Calculated properties

PW6B95-D3(BJ)//ωB97X-D3(BJ) run on the gas-phase ligand exchange SiF4 + Si(CH3)3(N(CH3)2) → SiF3N(CH3)2 + SiF(CH3)3 (remark: not checked against measurements) finished: H(products) − H(reactants) at 298 K = -35.5 kJ/mol
PW6B95-D3(BJ)//ωB97X-D3(BJ) run on bimolecular gas-phase O-transfer step from RhCl(PF3)2 + N2O to RhOCl(PF3)2 + N2 (remark: the same calculation in ωB97M-V missed its lab check on transition metals' reaction enthalpies; a species has a lower, rearranged form) finished: H(products) − H(reactants) at 298 K = -51.5 kJ/mol
PBE0-D3(BJ)//ωB97X-D3(BJ) run on vapor-phase exchange reaction of Ir(CH2CHCH2)(CO)3 with SiH3N(CH3)2 yielding Ir(N(CH3)2)(CO)3 and SiH3CH2CHCH2 (remark: not checked against measurements) finished: H(products) − H(reactants) at 298 K = 83.0 kJ/mol
CCSD(T)//ωB97X-D3(BJ) run on the gas-phase abstraction Al(CH3CH(CH3)O)(CH3)2 + NH2 → Al(CH3CH(CH2)O)(CH3)2 + NH3 finished: H(products) − H(reactants) at 298 K = -16.7 kJ/mol
CCSD(T)//ωB97X-D3(BJ) run on gas-phase ligand-exchange reaction PtHF5 + AlH3 → PtH2F4 + AlH2F (remark: not checked against measurements; a large T1 diagnostic; a species has a lower, rearranged form; strong spin-orbit coupling is left out) finished: H(products) − H(reactants) at 298 K = -700.2 kJ/mol
PW6B95-D3(BJ)//ωB97X-D3(BJ) run on gas-phase ligand-exchange reaction In(C2H5)2(CH3) + Zn(C2H5)2 → In(C2H5)3 + Zn(C2H5)(CH3) (remark: not checked against measurements) finished: H(products) − H(reactants) at 298 K = -3.9 kJ/mol
PBE0-D3(BJ)//ωB97X-D3(BJ) run on gas-phase abstraction Cu(P(CH3)3)Cp + Cl → Cu(P(CH2)(CH3)2)Cp + HCl (remark: the same calculation in ωB97M-V missed its lab check on transition metals' reaction enthalpies) finished: H(products) − H(reactants) at 298 K = -18.2 kJ/mol
CCSD(T)//ωB97X-D3(BJ) run on the gas-phase ligand exchange HfH2F2 + AlH3 → HfH3F + AlH2F (remark: not checked against measurements) finished: H(products) − H(reactants) at 298 K = 54.4 kJ/mol
PW6B95-D3(BJ)//ωB97X-D3(BJ) run on gas-phase abstraction Rh(EtCp)(CO)2 + NH2 → Rh(cyclo[C(CHCH3)CHCHCHCH])(CO)2 + NH3 (remark: the same calculation in ωB97M-V missed its lab check on transition metals' reaction enthalpies) finished: H(products) − H(reactants) at 298 K = -87.5 kJ/mol
ωB97M-V//ωB97X-D3(BJ) run on the gas-phase protolysis SiCl(CH3)3 + CH3SH → Si(CH3)3(SCH3) + HCl finished: H(products) − H(reactants) at 298 K = 50.7 kJ/mol, Δ_rG(100 °C, 1 bar) = 55.2 kJ/mol, Δ_rG(200 °C, 1 bar) = 56.7 kJ/mol, Δ_rG(300 °C, 1 bar) = 58.3 kJ/mol, Δ_rG(400 °C, 1 bar) = 59.8 kJ/mol
CCSD(T)//ωB97X-D3(BJ) run on the gas-phase silylation Nb(CH3)3Cl2 + Si2H6 → Nb(SiH3)(CH3)2Cl2 + SiH3CH3 (remark: not checked against measurements) finished: H(products) − H(reactants) at 298 K = -17.5 kJ/mol
PBE0-D3(BJ)//ωB97X-D3(BJ) run on gas-phase ligand exchange Sc(Me-amd)Cp2 + AlH3 → ScHCp2 + AlH2(Me-amd), Me-amd: N,N'-dimethylacetamidinate (remark: not checked against measurements) finished: H(products) − H(reactants) at 298 K = -1.1 kJ/mol
r2SCAN-D4//ωB97X-D3(BJ) run on homogeneous gas-phase protolytic reaction between BF2CH3 and HF producing BF3 and CH4 finished: H(products) − H(reactants) at 298 K = -130.2 kJ/mol
PW6B95-D3(BJ)//ωB97X-D3(BJ) run on homogeneous gas-phase protolytic reaction between Ti(CH3)Cl3 and H2O2 producing Ti(CH3)(OOH)Cl2 and HCl (remark: the same calculation in ωB97M-V missed its lab check on transition metals' reaction enthalpies) finished: H(products) − H(reactants) at 298 K = 1.5 kJ/mol
PW6B95-D3(BJ)//ωB97X-D3(BJ) run on homogeneous gas-phase protolytic reaction between BBr(NH2)2 and NH3 producing B(NH2)3 and HBr finished: H(products) − H(reactants) at 298 K = 7.7 kJ/mol
r2SCAN-D4//ωB97X-D3(BJ) run on homogeneous gas-phase protolytic reaction between WO2Cl2 and H2O2 producing WO2(OOH)Cl and HCl (remark: the same calculation in ωB97M-V missed its lab check on transition metals' reaction enthalpies) finished: H(products) − H(reactants) at 298 K = 2.1 kJ/mol
PW6B95-D3(BJ)//ωB97X-D3(BJ) run on gas-phase ligand-exchange reaction ZrHCl3 + AlH3 → ZrH2Cl2 + AlH2Cl (remark: not checked against measurements) finished: H(products) − H(reactants) at 298 K = 50.0 kJ/mol
ωB97M-V//ωB97X-D3(BJ) run on gas-phase ligand-exchange reaction Rh(CH2CHCH2)3 + TiCl4 → Rh(CH2CHCH2)2Cl + Ti(CH2CHCH2)Cl3 (remark: not checked against measurements) finished: H(products) − H(reactants) at 298 K = 78.6 kJ/mol, Δ_rG(100 °C, 1 bar) = 61.6 kJ/mol, Δ_rG(200 °C, 1 bar) = 57.9 kJ/mol, Δ_rG(300 °C, 1 bar) = 54.3 kJ/mol, Δ_rG(400 °C, 1 bar) = 50.9 kJ/mol
r2SCAN-D4//ωB97X-D3(BJ) run on gas-phase protolysis MoO2(acac)2 + CH3OH → MoO2(CH3O)(acac) + Hacac, Hacac: acetylacetone (enol), acac: acetylacetonate (remark: the same calculation in ωB97M-V missed its lab check on transition metals' reaction enthalpies) finished: H(products) − H(reactants) at 298 K = 16.5 kJ/mol
PBE0-D3(BJ)//ωB97X-D3(BJ) run on homogeneous gas-phase protolytic reaction between In(CH3)(OH)2 and H2O producing In(OH)3 and CH4 finished: H(products) − H(reactants) at 298 K = -26.4 kJ/mol
PBE0-D3(BJ)//ωB97X-D3(BJ) run on formation of Nb(CH3O)4(HCHO) and HCl from Nb(CH3O)5 and a free Cl atom via gas-phase abstraction (remark: the same calculation in ωB97M-V missed its lab check on transition metals' reaction enthalpies) finished: H(products) − H(reactants) at 298 K = -53.1 kJ/mol
PW6B95-D3(BJ)//ωB97X-D3(BJ) run on homogeneous gas-phase protolytic reaction between Ti(OH)3Br and H2O producing Ti(OH)4 and HBr (remark: the same calculation in ωB97M-V missed its lab check on transition metals' reaction enthalpies) finished: H(products) − H(reactants) at 298 K = 34.8 kJ/mol
PW6B95-D3(BJ)//ωB97X-D3(BJ) run on the gas-phase ligand exchange AlH2(CH3) + BH3 → AlH3 + BH2CH3 (remark: not checked against measurements) finished: H(products) − H(reactants) at 298 K = -12.8 kJ/mol
r2SCAN-D4//ωB97X-D3(BJ) run on the gas-phase ligand exchange SiHI2CH3 + Al(CH3)3 → SiI2(CH3)2 + AlH(CH3)2 (remark: not checked against measurements) finished: H(products) − H(reactants) at 298 K = -10.6 kJ/mol
ωB97M-V//ωB97X-D3(BJ) run on gas-phase ligand-exchange reaction WH2Br3 + BH3 → WH3Br2 + BH2Br (remark: not checked against measurements; strong spin-orbit coupling is left out) finished: H(products) − H(reactants) at 298 K = 23.2 kJ/mol, Δ_rG(100 °C, 1 bar) = 18.4 kJ/mol, Δ_rG(200 °C, 1 bar) = 16.5 kJ/mol, Δ_rG(300 °C, 1 bar) = 14.5 kJ/mol, Δ_rG(400 °C, 1 bar) = 12.4 kJ/mol
PBE0-D3(BJ)//ωB97X-D3(BJ) run on the gas-phase insertion WOF4 + SiHCl → WO(SiHClF)F3 (remark: the same calculation in ωB97M-V missed its lab check on transition metals' reaction enthalpies) finished: H(products) − H(reactants) at 298 K = -202.2 kJ/mol
PW6B95-D3(BJ)//ωB97X-D3(BJ) run on homogeneous gas-phase protolytic reaction between Sc(OH)2Cl and H2O producing Sc(OH)3 and HCl (remark: the same calculation in ωB97M-V missed its lab check on transition metals' reaction enthalpies; a structure keeps a stray imaginary mode) finished: H(products) − H(reactants) at 298 K = 49.5 kJ/mol
ωB97M-V//ωB97X-D3(BJ) (ωB97X-V for some structures) run on the gas-phase abstraction Ni(dmap)2 + OH → Ni(CH3N(CH2)CH2CH(CH3)O)(dmap) + H2O, dmap: 1-dimethylamino-2-propoxide (remark: this method missed its lab check on transition metals' reaction enthalpies; spin-contaminated) finished: H(products) − H(reactants) at 298 K = -108.2 kJ/mol, Δ_rG(100 °C, 1 bar) = -120.0 kJ/mol, Δ_rG(200 °C, 1 bar) = -122.7 kJ/mol, Δ_rG(300 °C, 1 bar) = -125.4 kJ/mol, Δ_rG(400 °C, 1 bar) = -128.0 kJ/mol
r2SCAN-D4//ωB97X-D3(BJ) run on gas-phase protolysis Pt(CH3)Cp(OH)2 + H2O → PtCp(OH)3 + CH4 (remark: the same calculation in ωB97M-V missed its lab check on transition metals' reaction enthalpies) finished: H(products) − H(reactants) at 298 K = 13.3 kJ/mol
PW6B95-D3(BJ)//ωB97X-D3(BJ) run on the gas-phase protolysis MoH2(EtCp)2 + N2H4 → MoH(NH2NH)(EtCp)2 + H2 (remark: the same calculation in ωB97M-V missed its lab check on transition metals' reaction enthalpies) finished: H(products) − H(reactants) at 298 K = 37.7 kJ/mol
ωB97M-V//ωB97X-D3(BJ) run on the gas-phase protolysis SiH2(OCH3)2 + H2 → SiH3OCH3 + CH3OH finished: H(products) − H(reactants) at 298 K = 106.1 kJ/mol, Δ_rG(100 °C, 1 bar) = 88.8 kJ/mol, Δ_rG(200 °C, 1 bar) = 83.8 kJ/mol, Δ_rG(300 °C, 1 bar) = 79.1 kJ/mol, Δ_rG(400 °C, 1 bar) = 74.5 kJ/mol
PW6B95-D3(BJ)//ωB97X-D3(BJ) run on bimolecular gas-phase O-transfer step from IrCl3 + N2O to IrOCl3 + N2 (remark: the same calculation in ωB97M-V missed its lab check on transition metals' reaction enthalpies; strong spin-orbit coupling is left out) finished: H(products) − H(reactants) at 298 K = -179.0 kJ/mol